Computed values

We ran HSE06-D3(BJ)//r2SCAN+rVV10 with a ωB97M-V cluster correction on the etch step (*Si)SiF3 + HF(g) → *SiH + SiF4(g) (HF breaking the last Si-Si back bond; once the site has reacted with 2 HF) on Si(110) with a single hydrogen atom chemisorbed on each first-layer silicon atom (in-plane cell area of 1.25 nm²) (remark: not checked against measurements) and found that its reactant adsorption energy (negative if bound) is -0.18 eV.

When the reaction O-H* + RuCp2 → O-Ru(C5H5)* + CpH (first ligand exchange) on SiO2(101) surface (α-cristobalite) bearing 4.9 OH/nm² as single silanols (surface supercell of 1.63 nm²) is calculated with r2SCAN+rVV10 (remark: not checked against measurements), the adsorption energy before reaction (negative if bound) is -0.83 eV, the ΔE_rxn from the separated reactants to the separated products is 2.24 eV, the energy change from the separated reactants to the separated products, at the energetically preferred site found is 1.93 eV, the pre-desorption reaction energy, from separated reactants to adsorbed products is 0.36 eV and the energy required to desorb the gaseous product is 1.89 eV.

We ran RPBE//r2SCAN+rVV10 on the reaction Si2H6(g) → SiH3* + SiH3* (dissociative adsorption; SiH3 goes to the Ge atom and SiH3 to the Si atom) at the two atoms of one dimer (bare Ge and bare Si) on otherwise H-covered Ge(001)-2×1 (2.56 nm² cell) (remark: not checked against measurements) and found that its adsorption energy before reaction (negative if bound) is 0.25 eV and its reaction energy relative to the separated reactants is -1.46 eV.